DFT results

Task: estimate the the study of adsorption in HSE06+D4 (starting from r²SCAN's structures) result for a (0 0 1)-oriented Y<sub>2</sub>PbSnGe<sub>2</sub> surface [Pmmn, no. 59] (slab: large).
Answer: HSE06-D4 E<sub>ad</sub> of O 1.16 eV

Q: What does r²SCANh give for Ag<sub>15</sub>Ge<sub>2</sub>P<sub>15</sub>N<sub>32</sub> [P1, no. 1] (remark: without LO-TO splitting)?
A: The highest phonon wavenumber at q = 0 (without LO–TO splitting) is 1155 1/cm.

Q: What does r²SCAN+rVV10 give for ZrRuTe [F-43m]?
A: The average volume per atom is 20.6 Å^3/atom.

Task: estimate the r2SCAN result for CsTi<sub>9</sub>Nb<sub>6</sub>N<sub>18</sub> [P-31m, no. 162].
Answer: crystal density 5.41 g/cm^3, energy above the lowest-energy combination of other phases 115 meV atom⁻¹, cohesion energy 6.40 eV per atom and DOS at the Fermi level 0.32 per eV per atom